First-principles data

Calculations on ordered HfTe₁.₅Se₀.₅ in Cm with MS2 (remark: doubtful: it includes the strain energy of another functional's geometry) yield an energy of mixing from HfSe2 and HfTe2 in the P-3m1 structure of 4.648 meV/atom.